Calculated properties

Formula; Case; Functional; Remark; Result
amorphous gallium zinc oxide (Ga:Zn = 5:1 in atomic ratio) with interstitial hydrogen; 174-atom cell, configuration 8; HISS; "a learned potential made the glass; the activation energy is too high, to judge by measurements"; long-range migration barrier from the deepest site (charge +1) 1.51 eV
amorphous In-Ga-Zn oxide (In:Ga:Zn = 1:1:4); "In atom (bonded to 5 O; 3.99 Å from the defect) at an O vacancy (charge 0; the missing O was bonded to 4 Zn; nearest metals Zn at 1.7 Å, Zn at 1.9 Å, Zn at 1.9 Å, Zn at 3.0 Å and In at 3.4 Å)"; r2SCAN; "such values missed their lab check, which had only other elements; a learned potential made the glass"; "quadrupole coupling C_Q of ¹¹⁵In -182 MHz; field-gradient asymmetry η 0.88"